At the DFT-r2SCAN level, monoclinic AgPdZn3 (C2/c, No. 15) (at 7.5 GPa) shows a longest distance from Zn to its first shell of neighbours of 2.958 Å and a change in volume of -5.330 %.
According to DFT-PBEsol, triclinic VTaZnO6 (P1, No. 1) (+1% biaxial strain in the (001) plane) has a longest distance from Zn to its first shell of neighbours of 1.990 Å and a strain normal to the (001) plane of -0.232 %.
At the DFT-r2SCAN level, monoclinic ordered LiZnAs0.5P0.5 (Cm, No. 8) (+1.2% uniaxial strain along [100]) shows a longest distance from Zn to its first shell of neighbours of 3.084 Å and a mean transverse strain of -0.204 %.
According to DFT-r2SCAN, BaZnO2 (Cmcm) (+2% biaxial strain in the (010) plane) has a longest distance from Zn to its first shell of neighbours of 2.025 Å and a strain normal to the (010) plane of -1.462 %.